Computed values

The initial uptake of tricarbonyl(trimethylenemethane)ruthenium after the inhibitor (dimethylamino)trimethylsilane (100 Pa; a layer with a one-molecule gap in each cell wherever it stays) on Si0.5Ge0.5(100)-(2×1), with one H on each dimer atom versus amorphous SiO2 with 4.1 OH per nm² (precursor partial pressure 10 Pa) was studied in transition-state theory on rev-vdW-DF2//r2SCAN+rVV10 (no better than guessing on published processes) (remark: this method missed its lab check on sticking probabilities; first steps on ideal surfaces, not a film's selectivity; one patch of a glass that a learned potential made; the reference surface relaxed to a lower form; the slab has a lower form; this approach missed its lab check on selectivity; uptake on H-terminated SiGe is rough; uptake on SiO2 is rough), where its log10 of the uptake rate on H-terminated SiGe over that on SiO2 (150 °C) equals 2.7.